crystal  space group  functional  ΔE_hull [meV/atom]  E_coh [eV atom⁻¹]  ρ [g/cc]  formation energy with SOC [eV atom⁻¹]
Cs2GeTe3  C2/m  r2SCAN+rVV10  14  2.99  4.54  -0.802